Computed values

crystal; system; theory; remark; result
H_O (one H on an O site) in amorphous In-Sn-Zn oxide with In:Sn:Zn = 1:1:1; E_F = E_C, 12 sampled sites capable of trapping electrons; HISS; "a learned potential made the glass; not checked against measurements"; "percentage of sites favoring the +1 charge state energetically 92 %; percentage of sites favoring the -1 charge state energetically 8 %"
substitutional H on an O site in amorphous indium magnesium oxide (In/Mg = 5/1); E_F = E_C, 6 sampled sites capable of trapping electrons; HISS; "a learned potential made the glass; not checked against measurements"; percentage of sites favoring the +1 charge state energetically 100 %